DFT results

[WC] low cristobalite (silica), (001) facet, film thickness 7.0 Å (remark: doubtful: it includes the strain energy of another functional's geometry): surface energy = 2.0 J/m^2 [observed: SiO2 (amorphous): mean surface energy 0.259 J/m² (296 K, heat of solution)]
[PBEsol] Li6SbAs (space group R-3m, No. 166), (10-10) facet, film thickness 6.5 Å: surface energy = 0.7 J/m^2
[BLYP] FeNiB2 (space group Pmn21, No. 31), (100) facet, film thickness 9.2 Å (remark: doubtful: it includes the strain energy of another functional's geometry): surface energy = 2.1 J/m^2
[LDA] scheelite-type NaO4I (space group I41/a), (001) surface, 8.5 Å film: surface energy = 0.3 J/m^2
[PET-MAD-S 1.6 (machine-learned potential)] W (space group Im-3m), (111) surface, 7.3 Å film: surface energy = 4.1 J/m^2 [observed: W (bcc, Im-3m): mean surface energy 2.8 J/m²]
[CHGNet 0.3.0 (machine-learned potential)] monoclinic Ga2S3 (space group Cc), (010) surface, 6.4 Å film: surface energy = 0.2 J/m^2
[r2SCAN] Al5P2As3 (space group I-4m2, No. 119), (100) facet, film thickness 4.0 Å: surface energy = 0.7 J/m^2
[PET-OMat-S (machine-learned potential)] InAlPSb (space group R3m, No. 160), (11-20) facet, film thickness 4.3 Å: surface energy = 0.4 J/m^2
[r2SCAN] HfZr2Ti3N6 (space group C2/m, No. 12), (100) facet, film thickness 9.3 Å: surface energy = 2.6 J/m^2
[PBE] BaSeS (space group Cc, No. 9), (010) facet, film thickness 4.9 Å: surface energy = 0.4 J/m^2
[PBEsol] wurtzite aluminum nitride (space group P63mc, No. 186), (11-20) facet, film thickness 6.3 Å (remark: doubtful: it includes the strain energy of another functional's geometry): surface energy = 2.4 J/m^2
[WC] AlB2N3 (space group I-4m2), (100) surface, 5.4 Å film (remark: doubtful: it includes the strain energy of another functional's geometry): surface energy = 1.4 J/m^2
[PBE] Co2Cu (space group I4/mmm, No. 139), (110) facet, film thickness 3.6 Å: surface energy = 2.1 J/m^2
[optB86b-vdW+U] TiNbO4 (space group Cmmm, No. 65), (100) facet, film thickness 6.6 Å (remark: doubtful: it includes the strain energy of another functional's geometry): surface energy = 0.9 J/m^2
[PBEsol] beta-germanium nitride, (0001) facet, film thickness 7.8 Å (remark: doubtful: it includes the strain energy of another functional's geometry): surface energy = 2.1 J/m^2
[PBEsol] Sc2GaN3 (space group P-3m1, No. 164), (10-10) facet, film thickness 10.8 Å: surface energy = 2.9 J/m^2